Calculated properties

Calculations on Hf substituting for Ti (12-fold site) in Ti6MnP2 (P31m) (1 in 18) with PBEsol yield a density of states within about 0.4 eV of the Fermi level of 0.938 states/eV per atom.

With r²SCAN, we obtain for a neutral Mo vacancy (site 2 of 4) in NbMo15 (Pm-3m) (32-atom cell) a density of states within about 0.4 eV of the Fermi level of 0.580 states/eV per atom.

Calculations on zinc-blende tin carbide with r²SCAN yield a volume of 16.1 Å³/atom.

With MS-PBEl, we obtain for a neutral La vacancy (site 1 of 3) in Ca3La5 (P4/mmm) (32-atom cell, La-rich) (remark: doubtful: it includes the strain energy of another functional's geometry) a formation energy of 1.30 eV.

Calculations on Li substituting for Pd in MgPtPd2 (P4/mmm) (1 in 16) with r²SCAN yield a density of states within about 0.4 eV of the Fermi level of 0.700 states/eV per atom.

Calculations on an ultrathin sheet of orthorhombic GaInS2Se (Cmc2_1) (3-layer) with HSEsol (remark: doubtful: the cell may not be fully relaxed) yield a calculated band gap of 2.50 eV.

With HSE06, we obtain for the tetragonal Cu6Pt (101) surface (I4/mmm) (8.0 Å thin film) a work function of 4.44 eV.

Calculations on GaAl2PAs2 (C2/m) with PBEsol yield a calculated band gap of 0.00 eV.

Calculations on a lead-on-indium substitution (Pb(In)) in tetragonal In2NTi6 (P4/mmm) (1 of 8 replaced) with HSEsol yield a density of states within about 0.4 eV of the Fermi level of 0.795 states/eV per atom.

Calculations on a cadmium-on-palladium substitution (Cd(Pd)) in rhombohedral AuPd3Sb6Sn2 (R-3) (1 of 6 replaced) with r²SCAN yield a density of states within about 0.4 eV of the Fermi level of 0.440 states/eV per atom.

Calculations on Zn2In3 (P63/mmc) with LDA yield a density of states within about 0.4 eV of the Fermi level of 0.372 states/eV per atom.

With HSE06+D3(BJ), we obtain for a sulfur-on-iodine substitution (S(I)) in trigonal Bi2ClISe2 (P3m1) (1 of 4 replaced) a calculated widest gap near the Fermi level of 1.059 eV, a calculated gap between filled and empty levels of 0.116 eV, a net spin moment of the cell of 1 μB and a largest spin moment on one atom of 0.330 μB.

Calculations on a chlorine-on-fluorine substitution (Cl(F)) (site 1 of 3) in a sheet of F7In3Se (1 of 21 replaced) with r²SCAN (remark: doubtful) yield an ionization potential of 7.87 eV.

Calculations on the monoclinic FeIr2Ni8 (110) surface (C2/m) (3.4 Å thin film) with PBEsol yield a work function of 4.95 eV.

With PET-OMat-S (machine-learned potential), we obtain for monoclinic Cu3FeSb4Te4 (Pm) (remark: not the ground state) a formation energy of 0.04 eV/atom.

Calculations on orthorhombic Al3Cu2Mo (Imm2) with HSE06 yield a calculated band gap of 0.00 eV.

Calculations on trigonal Ca2F2S (P-3m1) with HISS yield a calculated smallest direct gap of 5.269 eV.

Calculations on the tetragonal AuIr2Zn3 (110) surface (P4/mmm) (8.7 Å thin film) with r²SCAN yield a surface energy of 1.58 J/m2.

With AM05, we obtain for a neutral tellurium self-interstitial (Te(i)) in monoclinic ordered GeSe0.25Te0.75 (Cm) (supercell size: 24 atoms) a calculated gap between filled and empty levels of 0.000 eV.

Calculations on an ultrathin sheet of monoclinic Mn2S6Ti (C2/m) (1L) with LDA yield a magnetic moment of 0.62 μB/atom.

Calculations on a lead-on-molybdenum substitution (Pb(Mo)) in trigonal dimolybdenum carbide (P-31m) (1 of 18 replaced) with HSE06 yield a substitution energy of 4.30 eV.

With r²SCAN, we obtain for the hexagonal Pd2Sn (10-10) surface (P-62m) (12.8 Å thin film) a mean distance to the nearest neighbour of 2.679 Å, a distance between the film's outermost nuclei of 10.89 Å and a shortest distance between two atoms of 2.613 Å.

Calculations on a titanium-on-scandium substitution (Ti(Sc)) (next to 6 S) in cubic ordered ScSe0.25S0.75 (Pm-3m) (1 of 16 replaced) with r²SCAN yield a lattice constant a of 5.272 Å, a mean distance from the doped site to its 6 nearest neighbours of 2.607 Å and a change in volume per atom of -0.738 %.

Calculations on tetragonal CrMo3Nb4 (P4/mmm) with PBEsol+DMFT yield a largest lasting moment of a d shell in the paramagnet of 0.368 μB and a largest instantaneous moment of a d shell of 2.031 μB.

With SevenNet-l3i5 (machine-learned potential), we obtain for a neutral carbon monovacancy (V(C)) (site 1 of 2) in triclinic CNTi2 (P-1) (vs. pure elements, 24 atoms/cell) a formation energy of 1.20 eV.

With PBEsol+D3(BJ), we obtain for a neutral hydrogen monovacancy (V(H)) (site 2 of 2) in monoclinic BrCs5H4 (C2/m) (supercell size: 30 atoms) a net spin moment of the cell of 0.995 μB and a largest spin moment on one atom of 0.143 μB.

With PET-OMat-S (machine-learned potential), we obtain for rhombohedral Ga4LaNiRh2 (R-3m) a shear modulus (Hill average) of 42.34 GPa, a Young's modulus (Hill average) of 112.1 GPa, an elastic constant C11 of 186.7 GPa, an elastic constant C12 of 92.29 GPa, an elastic constant C13 of 68.05 GPa and an elastic constant C33 of 142.3 GPa.

Calculations on a zirconium-on-tantalum substitution (Zr(Ta)) (next to 4 Mo and 10 Ta) in rhombohedral Mo2Ta5 (R-3m) (2.5% Zr doping) with r²SCAN yield a lattice constant a of 4.627 Å, a lattice constant c of 19.61 Å, a mean distance from the doped site to its 14 nearest neighbours of 3.038 Å and a change in volume per atom of 0.402 %.

With DD-RSH-CAM, we obtain for tetragonal AlB4N5 (I-4) a calculated widest gap near the Fermi level of 6.143 eV and a calculated gap between filled and empty levels of 6.143 eV.

With r²SCAN, we obtain for a neutral Au-on-In antisite in InAu2Sb (P-6m2) (32-atom cell) a density of states within about 0.4 eV of the Fermi level of 0.302 states/eV per atom.

With LDA, we obtain for monoclinic AgCuSe4ZnZr (C2) (remark: doubtful: it includes the strain energy of another functional's geometry) an energy of mixing from Cu2ZnZrSe4 and Ag2ZnZrSe4 in the Fmm2 structure of -2.627 meV/atom.

With TM, we obtain for monoclinic Re2Te12Zr13 (Cm) (distant dopant pair) (remark: doubtful: it includes the strain energy of another functional's geometry) an interaction energy of the pair (negative for attraction) of 1.062 eV.